At the r2SCAN level, an O atom (bonded to 2 In, 1 Ga and 1 Zn; 3.90 Å from the defect) at interstitial H (charge -1; as H on metal; nearest metals Ga at 1.6 Å, In at 2.1 Å, In at 2.9 Å, Zn at 3.4 Å and Ga at 3.7 Å) in non-crystalline In–Ga–Zn oxide with [In]:[Ga]:[Zn] = 2:1:3 (remark: such values missed their lab check; a learned potential made the glass; usually not the lowest form at this charge; includes a lasting rearrangement of the glass; the sign means little, as η is near 1) shows a C_Q(¹⁷O) of -2.26 MHz and an electric-field-gradient (EFG) asymmetry η of 0.99. At the HSE06 on r²SCAN geometries level, an O atom (bonded to 3 In and 1 Zn; 3.55 Å from the defect) at an O vacancy (charge 0; the missing O was bonded to 1 In and 3 Zn; nearest metals Zn at 1.7 Å, In at 1.8 Å, Zn at 2.1 Å, Zn at 2.2 Å and Zn at 3.2 Å) in amorphous In-Zn mixed oxide with a molar In-to-Zn ratio of 1:5 (remark: such values missed their lab check; a learned potential made the glass; includes a lasting rearrangement of the glass) shows a C_Q(¹⁷O) of 1.96 MHz. According to r²SCAN with semicore states, an O atom (bonded to 1 In and 2 Ga at 1.82 to 2.38 Å) in amorphous In-Ga oxide (In:Ga = 1:5) (defect-free, quenched sample 4) (remark: such values missed their lab check; a learned potential made the glass) has a C_Q(¹⁷O) of -4.77 MHz. According to r2SCAN, an O atom (bonded to 2 Ga and 2 Zn; 3.38 Å from the defect) at interstitial H (charge -1; as a hydroxyl; nearest metals Ga at 2.4 Å, Ga at 2.5 Å, Zn at 2.8 Å, Ga at 2.9 Å and Ga at 3.0 Å) in amorphous Ga-Zn mixed oxide with a molar Ga-to-Zn ratio of 5:1 (remark: such values missed their lab check; a learned potential made the glass; metals trap two of the electrons; includes a lasting rearrangement of the glass; the sign means little, as η is near 1) has a C_Q(¹⁷O) of 3.20 MHz and an electric-field-gradient (EFG) asymmetry η of 0.95. At the HSE06 on r²SCAN geometries level, an O atom (neighbours Ga at 1.84 Å (which has 4 O), Zn at 2.03 Å (4 O), Zn at 2.09 Å (4 O), Zn at 2.17 Å (3 O); 2.99 Å from the defect) at an O vacancy holding one H (charge +1; as H on metal; the missing O was bonded to 1 Ga and 2 Zn; nearest metals Zn at 1.7 Å, Zn at 1.8 Å, Ga at 2.9 Å, Zn at 3.0 Å and Zn at 3.5 Å) in amorphous Ga-Zn mixed oxide with a molar Ga-to-Zn ratio of 1:5 (remark: such values missed their lab check; a learned potential made the glass) shows a C_Q(¹⁷O) of 4.42 MHz and an electric-field-gradient (EFG) asymmetry η of 0.65. At the r²SCAN with semicore states level, an O atom (bonded to 1 In and 2 Ga at 1.81 to 2.09 Å) in amorphous In-Ga-Zn oxide (In:Ga:Zn = 3:2:1) (defect-free, quenched sample 4) (remark: such values missed their lab check; a learned potential made the glass) shows a C_Q(¹⁷O) of 6.42 MHz. At the r2SCAN level, an O atom (of a hydroxyl; neighbours Zn at 1.96 Å (which has 5 O), Zn at 2.08 Å (4 O); H at 0.970 Å; 0.97 Å from the defect) at interstitial H (charge -1; as a hydroxyl; nearest metals Ga at 2.5 Å, Zn at 2.6 Å, Zn at 2.8 Å, Zn at 2.8 Å and Ga at 3.1 Å) in amorphous Ga-Zn mixed oxide with a molar Ga-to-Zn ratio of 1:1 (remark: such values missed their lab check; a learned potential made the glass; metals trap two of the electrons; includes a lasting rearrangement of the glass; the sign means little, as η is near 1) shows a C_Q(¹⁷O) of 6.51 MHz and an electric-field-gradient (EFG) asymmetry η of 0.93. According to LAK on r²SCAN geometries, an O atom (bonded to 3 In and 1 Ga; 2.88 Å from the defect) at interstitial H (charge -1; as H on metal; nearest metals Ga at 1.8 Å, In at 1.9 Å, Zn at 3.0 Å, In at 3.4 Å and In at 3.4 Å) in non-crystalline In–Ga–Zn oxide with [In]:[Ga]:[Zn] = 3:1:1 (remark: such values missed their lab check; a learned potential made the glass; usually not the lowest form at this charge) has a C_Q(¹⁷O) of -1.63 MHz. At the LAK on r²SCAN geometries level, an O atom (bonded to 1 In, 1 Ga and 2 Zn; 3.43 Å from the defect) at an O vacancy (charge +2; the missing O was bonded to 1 In, 1 Ga and 1 Zn; nearest metals Zn at 2.4 Å, Ga at 2.8 Å, In at 2.9 Å, Ga at 3.1 Å and Ga at 3.2 Å) in amorphous In-Ga-Zn oxide (In:Ga:Zn = 1:2:1) (remark: such values missed their lab check; a learned potential made the glass) shows a C_Q(¹⁷O) of 3.71 MHz. At the r2SCAN level, an O atom (bonded to 1 In and 2 Ga; to 2 In and 2 Ga without the defect; 2.48 Å from the defect) at interstitial H (charge -1; as a hydroxyl; nearest metals In at 2.5 Å, In at 2.5 Å, In at 2.6 Å, In at 2.8 Å and Ga at 3.0 Å) in amorphous In-Ga mixed oxide with a molar In-to-Ga ratio of 1:1 (remark: such values missed their lab check; a learned potential made the glass; metals trap two of the electrons, and in HSE06 such forms are almost never as stable as charge +1; includes a lasting rearrangement of the glass) shows a C_Q(¹⁷O) of 4.27 MHz and an electric-field-gradient (EFG) asymmetry η of 0.55. According to LAK on r²SCAN geometries, an O atom (bonded to 3 Ga at 1.83 to 1.91 Å) in amorphous Ga2O3 (pristine, quenched model 8) (remark: such values missed their lab check; a learned potential made the glass) has a C_Q(¹⁷O) of 5.31 MHz. At the HSE06 on r²SCAN geometries level, an O atom (bonded to 1 In, 1 Ga and 2 Zn; 3.17 Å from the defect) at an O vacancy with one H 4.0 Å away (charge -1; as H on metal; the missing O was bonded to 1 In, 1 Ga and 1 Zn; the metals nearest to the vacant site are Ga at 1.4 Å, In at 1.7 Å, Zn at 2.2 Å, Zn at 3.3 Å and In at 3.5 Å) in amorphous InGaZnO4 (remark: such values missed their lab check; a learned potential made the glass; metals trap two of the electrons, and in HSE06 such forms are almost never as stable as charge +1) shows a C_Q(¹⁷O) of 3.36 MHz. At the r2SCAN level, an O atom (bonded to 1 Ga and 2 Zn; 2.68 Å from the defect) at an O vacancy (charge +2; the missing O was bonded to 4 Zn; nearest metals Zn at 2.4 Å, Zn at 2.5 Å, Zn at 2.7 Å, Zn at 2.8 Å and Zn at 3.2 Å) in amorphous Ga-Zn oxide (Ga:Zn = 1:2) (remark: such values missed their lab check; a learned potential made the glass) shows a C_Q(¹⁷O) of 3.42 MHz and an electric-field-gradient (EFG) asymmetry η of 0.50. According to HSE06 on r²SCAN geometries, an O atom (bonded to 3 In and 1 Ga; 3.24 Å from the defect) at interstitial H (charge -1; as a hydroxyl; nearest metals In at 2.5 Å, In at 2.6 Å, In at 2.8 Å, In at 3.0 Å and In at 3.3 Å) in amorphous In-Ga oxide (In:Ga = 3:1) (remark: such values missed their lab check; a learned potential made the glass; it may ionize in a larger cell; metals trap two of the electrons, and in HSE06 such forms are almost never as stable as charge +1) has a C_Q(¹⁷O) of -1.62 MHz. According to HSE06 on r²SCAN geometries, an O atom (bonded to 1 Ga and 3 Zn; 3.98 Å from the defect) at interstitial H (charge -1; as a hydroxyl; nearest metals Ga at 2.4 Å, Ga at 2.6 Å, Ga at 2.6 Å, Zn at 2.7 Å and Zn at 2.8 Å) in non-crystalline In–Ga–Zn oxide with [In]:[Ga]:[Zn] = 1:1:4 (remark: such values missed their lab check; a learned potential made the glass; it may ionize in a larger cell; metals trap two of the electrons, and in HSE06 such forms are almost never as stable as charge +1; includes a lasting rearrangement of the glass) has a C_Q(¹⁷O) of 2.42 MHz. At the HSE06 on r²SCAN geometries level, an O atom (bonded to 4 In; 2.93 Å from the defect) at an O vacancy (charge 0; the missing O was bonded to 3 In and 1 Zn; nearest metals In at 1.7 Å, In at 2.2 Å, Zn at 2.3 Å, In at 2.7 Å and Zn at 3.4 Å) in amorphous In-Zn mixed oxide with a molar In-to-Zn ratio of 2:1 (remark: such values missed their lab check; a learned potential made the glass; it may ionize in a larger cell) shows a C_Q(¹⁷O) of 3.49 MHz.